Computed values

LAK ΔSCF on r²SCAN geometries gives a Ga atom (neighbours O at 1.84, 1.86 and 1.90 Å; H at 1.53 Å; nearest metal Zn at 2.99 Å; 1.53 Å from the defect) at an O vacancy holding two H (charge 0; as two H on metals; the missing O was bonded to 1 In, 1 Ga and 1 Zn; nearest metals Ga at 2.2 Å, Zn at 2.2 Å, In at 2.3 Å, Zn at 3.3 Å and Zn at 3.5 Å) in amorphous multicomponent oxide with In, Ga and Zn cations in a mole ratio of 1:3:6 (remark: not checked against measurements; a learned potential made the glass) a ΔBE(Ga 2p) relative to the Ga mean in the defect-free film of -0.25 eV.
LAK ΔSCF on r²SCAN geometries gives a Ga atom (neighbours O at 1.83, 1.86 and 1.87 Å; H at 1.55 Å; nearest metal Ga at 3.04 Å; 1.55 Å from the defect) at an O vacancy holding one H (charge -1; as H on metal; the missing O was bonded to 3 Ga; nearest metals Ga at 1.3 Å, Ga at 1.6 Å, Ga at 2.6 Å, Ga at 3.5 Å and Ga at 3.5 Å) in am-Ga₂O₃ (remark: not checked against measurements; a learned potential made the glass; metals trap two of the electrons, and in HSE06 such forms are almost never as stable as charge +1; without the cell's charged background, about 0.2 eV higher per unit of positive charge) a ΔBE(Ga 2p) relative to the Ga mean in the defect-free film of -0.07 eV.
r²SCAN ΔSCF on HSE06 geometries predicts that a Ga atom (bonded to 3 N at 1.87 Å; 2.4 Å from the defect's centre; 5.9 Å into the Al0.25Ga0.75N from the interface at the Ga face (0001) of Al0.25Ga0.75N) at an N vacancy (charge +3; 6.1 Å into the Al0.25Ga0.75N from the interface at the N face (000-1) of Al0.25Ga0.75N) in a stack of Al2O3 on Al0.25Ga0.75N(0001) (remark: atoms' shifts narrowly missed their lab check; one small model of the interface; the glass has partly ordered) has a Ga 2p core-level shift (CLS) referenced to the same atom in the defect-free cell of 1.89 eV.
r²SCAN ΔSCF gives a Ga atom (with a share of the trapped electrons; neighbours O at 1.86, 1.89 and 1.97 Å; nearest metal Zn at 2.49 Å; 1.37 Å from the defect) at an O vacancy (charge 0; the missing O was bonded to 1 In, 1 Ga and 1 Zn; nearest metals Ga at 1.4 Å, Zn at 1.8 Å, In at 2.2 Å, Zn at 3.0 Å and In at 3.5 Å) in underdense amorphous InGaZnO₄ of density 5.24 g/cm³ (remark: not checked against measurements; a learned potential made the glass) a ΔBE(Ga 2p) relative to the Ga mean in the defect-free film of -0.61 eV.
LAK ΔSCF on r²SCAN geometries gives a Ga atom (neighbours O at 1.85, 1.86, 1.93 and 2.24 Å; H at 1.69 Å; nearest metal In at 3.08 Å; 1.69 Å from the defect) at an O vacancy holding one H (charge +1; as H on metal; the missing O was bonded to 2 In and 2 Ga; nearest metals Ga at 1.8 Å, Ga at 2.0 Å, In at 2.3 Å, In at 2.4 Å and Ga at 3.4 Å) in amorphous multicomponent oxide with In, Ga and Zn cations in a mole ratio of 4:1:1 (remark: not checked against measurements; a learned potential made the glass; without the cell's charged background, about 0.2 eV higher per unit of positive charge) a ΔBE(Ga 2p) relative to the Ga mean in the defect-free film of 0.54 eV.
r²SCAN ΔSCF gives a titanium atom occupying a gallium lattice site in wurtzite GaN (charge +1, atom: Ga with 4 N at 1.94 to 1.99 Å, 3.2 Å from the defect) (remark: such values missed their lab check, which had only other elements) a Ga 2p core-level shift relative to the perfect crystal of 0.47 eV, an initial-state contribution to the Ga 2p core-level shift relative to the perfect crystal of 0.50 eV and a core-hole screening component of the gallium 2p XPS chemical shift vs. the defect-free crystal of -0.03 eV.
LAK ΔSCF on r²SCAN geometries gives a Ga atom (with a share of the trapped electrons; neighbours O at 1.84, 1.85 and 1.97 Å; nearest metal Ga at 2.46 Å; 1.34 Å from the defect) at an O vacancy (charge 0; the missing O was bonded to 1 In and 2 Ga; nearest metals Ga at 1.3 Å, Ga at 1.6 Å, In at 2.2 Å, In at 3.4 Å and Ga at 3.4 Å) in amorphous multicomponent oxide with In, Ga and Zn cations in a mole ratio of 1:4:1 (remark: not checked against measurements; a learned potential made the glass) a ΔBE(Ga 2p) relative to the Ga mean in the defect-free film of -0.47 eV.
HSE06 ΔSCF on r²SCAN geometries gives a Ga atom (with a share of the trapped electrons; neighbours O at 1.88, 1.97 and 2.02 Å; H at 1.71 Å; nearest metal In at 2.59 Å; 1.71 Å from the defect) at an O vacancy holding one H (charge -1; as H on metal; the missing O was bonded to 3 Ga; nearest metals Ga at 1.8 Å, Ga at 1.9 Å, Ga at 2.2 Å, Ga at 3.3 Å and Ga at 3.9 Å) in amorphous In-Ga-O with In:Ga = 1:5 (remark: not checked against measurements; a learned potential made the glass; metals trap two of the electrons, and in HSE06 such forms are almost never as stable as charge +1; without the cell's charged background, about 0.2 eV higher per unit of positive charge) a ΔBE(Ga 2p) relative to the Ga mean in the defect-free film of -0.51 eV.
PBEsol ΔSCF on r²SCAN geometries predicts that a defect pair of substitutional gallium and substitutional tellurium in diamond cubic Si in Fd3̄m (charge +1, atom: Ga with 3 Si at 2.36 Å and 1 Te at 2.72 Å, part of the defect) (remark: such values missed their lab check, which had only other elements; one k-point can split like atoms by about 0.3 eV) has a Ga 2p BE shift referenced to the gallium-on-silicon defect with charge -1 of 1.14 eV.
r²SCAN ΔSCF on HSE06 geometries gives a Ga atom (bonded to 3 N at 1.93 to 1.94 Å; 2.0 Å from the defect's centre; 5.9 Å into the GaN from the interface at the Ga face (0001) of GaN) at an N vacancy (charge +1; 5.9 Å into the GaN from the interface at the N face (000-1) of GaN) in a stack of GaN/SiO₂ heterostructure formed on the polar surfaces of GaN (remark: atoms' shifts narrowly missed their lab check; one small model of the interface) a Ga 2p core-level shift (CLS) referenced to the same atom in the defect-free cell of 0.55 eV.
HSE06 ΔSCF on r²SCAN geometries predicts that a metal with a share of the trapped electrons at an O vacancy (charge 0) in amorphous Ga-Zn oxide (Ga:Zn = 1:1) (remark: not checked against measurements; a learned potential made the glass) has a Ga 2p binding energy minus its mean value in the defect-free film (averaged over 10 Ga sites) of -0.46 eV, a lowest Ga 2p binding energy shift among 10 Ga sites with respect to the Ga average in the defect-free film of -0.70 eV, a Ga 2p core-level shift (CLS) from the mean Ga 2p BE of the defect-free film, maximum across the 10 sites that are Ga of -0.10 eV, a 1-sigma scatter of the Ga 2p core-electron binding energy shift (ΔCEBE) across 10 sites where the atom concerned is gallium of 0.18 eV, a Zn 2p binding energy minus its mean value in the defect-free film (averaged over 5 Zn sites) of 0.06 eV and a lowest Zn 2p binding energy shift among 5 Zn sites with respect to the Zn average in the defect-free film of -0.26 eV.
HSE06 ΔSCF on r²SCAN geometries gives a Ga atom (neighbours O at 1.87, 1.88, 1.94, 1.96 and 2.09 Å; nearest metal Zn at 2.98 Å) in amorphous In-Ga-Zn oxide (In:Ga:Zn = 1:1:4) (defect-free, quenched sample 1) (remark: not checked against measurements; a learned potential made the glass) a ΔBE(Ga 2p) relative to the Ga mean in the defect-free film of -0.04 eV.